At the GGA-PBEsol level, a (111) superlattice of perovskite SrTiO3 and BaTiO3 (3 and 1 cation planes in turn, stress-free) (remark: not checked against measurements) shows a formation energy relative to 0.75 perovskite SrTiO3 + 0.25 perovskite BaTiO3 of 22.9 meV per formula unit.